Computed values

formula & system & functional & remark & result \\
\hline
ZnTe & O_i center, at the energy minimum of the migration path & HSE06 hybrid DFT & not checked against measurements & lowest principal elastic dipole moment at charge 0 (positive sign: defect expands the lattice) 2.1 eV; second-largest principal component of the elastic dipole tensor for charge state 0 (positive if the defect expands the lattice) 2.3 eV; maximum eigenvalue of the elastic dipole tensor P_ij for q = 0 (positive = expansive) 8.4 eV \\
the reaction Al(CH3)I* → Al(CH3)* + I* on Al/Cu-terminated η2-CuAl(001) (axes b < c < a) & - & harmonic transition-state theory on RPBE//rev-vdW-DF2 & the saddle has no imaginary mode on a rigid slab & 200 °C forward rate constant, log10(k/s⁻¹) 9.9; 300 °C forward rate constant, log10(k/s⁻¹) 10.4; 400 °C forward rate constant, log10(k/s⁻¹) 10.7; log10 of the backward rate constant in site⁻¹ s⁻¹ at 300 °C and unit coverages 8.8 \\
ZB GaN containing 12.5% calcium and 12.5% tin (cation basis) & unstressed, disorder represented by a single Ga36Ca6Sn6N48 quasirandom cell & r2SCAN meta-GGA & not checked against measurements & relative energy with respect to the wurtzite phase 16.6 meV per formula unit \\
amorphous In-Ga oxide (In:Ga = 2:1) & In atom (bonded to 5 O; 3.22 Å from the defect) at interstitial H (charge +1; as a hydroxyl; nearest metals Ga at 2.4 Å, In at 2.6 Å, Ga at 2.7 Å, In at 2.7 Å and Ga at 2.8 Å) & LAK on r²SCAN geometries & such values missed their lab check, which had only other elements; a learned potential made the glass & nuclear quadrupole interaction constant C_Q(¹¹⁵In) 336 MHz \\
gas-phase ion-pair formation e⁻ + ScCp2Br → ScCpBr⁺ + Cp⁻ + e⁻ & - & PBE0-D3(BJ)//ωB97X-D3(BJ) & not checked against measurements & 0 K thermochemical threshold energy 8.41 eV \\
water attack facilitated by NH3(aq) on the SiN_x model cluster Si(OH)3-NHSi(OH)3 with rupture of the Si–N bond & explicit solvation by 3 further H2O, 1 mol dm⁻³ etchant, by an associative mechanism & LC-ωPBE-D3(BJ)/SMD//B3LYP-D4 & this method missed its lab check & Gibbs free energy of the product complex relative to the separated reactants at 25 °C -14.0 kJ mol⁻¹ \\
bare Ta(110) surface & ordered monolayer of C6H6O (R-OH → RO* + ½ H2, R = phenyl), surface density 4.35 molecules per nm², 2 in each cell & r²SCAN+rVV10 on rev-vdW-DF2 geometries & not checked against measurements & substrate workfunction (WF) before SAM deposition 4.99 eV \\
V_O near the interfaces of a Hf0.5Zr0.5O2/SiO2 bilayer on Si(001) & 1.1 Å into the amorphous Hf0.5Zr0.5O2 from interface 2, the first interface of SiO2 with Hf0.5Zr0.5O2, at a site bonded to 1 Hf + 2 Zr & TASK & one site in one model; shallow levels aren't counted; a lower structure may be missing & thermodynamically stable charge state with the Fermi level at the Si valence band maximum 2 e; stable defect charge at the n-type limit of the Si gap (E_F = E_CBM) 0.00 e \\